crystal, space group, theory, result
RhAl4Ge, #141, DFT (r2SCAN), resistivity times mean free path along worst axis 17.7 ×10⁻¹⁶ Ω m²
NiPd14Sb, #38, DFT (r2SCAN), resistivity times mean free path along worst axis 20.1 ×10⁻¹⁶ Ω m²; spin polarisation of current 9 %
AgAu2Al2, P-1, DFT (r2SCAN), resistivity times mean free path along worst axis 20.8 ×10⁻¹⁶ Ω m²
NiRh2Ir2, #71, DFT (r2SCAN), resistivity times mean free path along worst axis 8.05 ×10⁻¹⁶ Ω m²; spin polarisation of current -5 %
Mn4O7F, Pc, r²SCAN+U, resistivity times mean free path along worst axis 329 ×10⁻¹⁶ Ω m²; spin polarisation of current 100 %
Sr2PdAg3In4, P-4m2, DFT (r2SCAN), resistivity times mean free path along worst axis 27.3 ×10⁻¹⁶ Ω m²
CaLaBi6, #123, r²SCAN+rVV10, resistivity times mean free path along worst axis 13.5 ×10⁻¹⁶ Ω m²
Y2PtGa3, #8, DFT (r2SCAN), resistivity times mean free path along worst axis 31.0 ×10⁻¹⁶ Ω m²